r2SCAN+rVV10 gives SrCd3O4 [Cmmm] a ΔHf of -1.73 eV per atom. r²SCAN gives NiNb2O6 [P42/mnm] a ΔHf of -2.52 eV per atom. r²SCAN predicts that the (1 1 1) Cs2Te3 surface [Cmc2_1] has a γ_surf of 0.16 J/m². r2SCAN+D4 predicts that C3GaNd3 [P6_3/m] has a mass density of 6.71 g/cc and a signed distance to the hull of all other phases (positive above) of 239 meV/atom.